{"compound": "amorphous InGaZnO4 of low density (5.24 g/cm³)", "system": "O atom (bonded to 3 In and 1 Zn at 1.98 to 2.23 Å), defect-free, quenched sample 1", "method": "HSE06 on r2SCAN geometries", "remark": "such values missed their lab check; a learned potential made the glass", "nuclear quadrupole coupling constant C_Q of ¹⁷O [MHz]": -2.53}